SrTiNiAs₂ (I-4m2), in the unit cell of SrVNiAs₂ by LDA → N(E) within ~0.2 eV of E_F 0.212 states/eV per atom
LaRhNiSnSb (P4/nmm) by PBEsol+SOC → N(E) within ~0.2 eV of E_F 0.624 states/eV per atom
Ga6AsP5 (C222), -1.6% uniaxial strain along [010] by GLLB-SC → theoretical E_gap 2.15 eV
Ba₄Ca₂SnGeTe₈ (C2/m), sheared by +3% between the [001] and [010] axes by GLLB-SC (remark: doubtful) → reciprocal of the direction-averaged inverse hole effective mass 0.862 m_e
Pt₃AgGa₂ (P4/mmm) by PBEsol (remark: without LO-TO splitting) → highest optical phonon frequency at Γ 228 cm⁻¹
α-quartz germanium dioxide (P3₁21), +1.5% axial strain along [1-100] at fixed cross-section by HSE06 → average electron effective mass 0.42 m_e
1T-hafnium ditelluride, sheared by +1.5% between the [1-100] and [11-20] axes by rev-vdW-DF2 → N(E) within ~0.2 eV of E_F 0.291 states/eV per atom, mean Fermi velocity ⟨v_F⟩ 4.601 10⁵ m/s, energy relative to the unstrained structure 0.610 meV/atom, shear stress σ_s 0.456 GPa
Fe5Pt3 (I-4m2) by MEAM (force field) → volume per atom 13.0 Å³/atom